Computed values

Compound, Symmetry, Case, Functional, Remark, Result
HfSiO4, I41/amd, "interstitial H next to interstitial H, charge -1, spin 1/2, about C2 symmetry, nucleus: Si with 2 H at 1.58 Å and 4 O at 1.70 to 1.74 Å, 1.58 Å from the atom with the most spin", r²SCAN on HSE06 geometries, this charge is never the stable one, net spin on the atom (in its Voronoi cell) 0.054 electrons
single Bi atom on free-standing graphene with a C monovacancy whose 3 edge atoms are substituted by N, -, saddle-point geometry for through-sheet diffusion, r²SCAN+rVV10, -, distance from the sheet's mid-plane 0.45 Å; Bader charge of Bi 1.30 e; Hirshfeld moment of Bi 0.00 μB; net spin moment 0 μB; shortest Bi-C distance 2.07 Å; shortest Bi-N distance 2.18 Å
vacant S site near the amorphous HfO2/monolayer MoS2 interface, -, "in monolayer MoS2, 1.5 Å from interface 2, coordinated by 3 Mo", TASK, one site in one model; shallow levels aren't counted; a broken-symmetry spin state, stable charge with the Fermi level at the VBM of monolayer MoS2 1 e; stable charge with the Fermi level at the CBM of monolayer MoS2 -1 e
amorphous InGaZnO4 quenched at 270 K/ps, -, "O atom (bonded to 2 In and 2 Zn at 2.05 to 2.13 Å), quenched sample no. 5, free of defects", r²SCAN with semicore states, such values missed their lab check; a learned potential made the glass, quadrupole coupling C_Q of ¹⁷O 2.65 MHz